Simulation summary

Formula & Symmetry & Method & Band gap of the bands used, in HSE06 with spin-orbit coupling [eV] \\
\hline
HgBeSe2 & I-42d & r2SCAN's bands fitted to HSE06's (with spin-orbit coupling) & 1.79 \\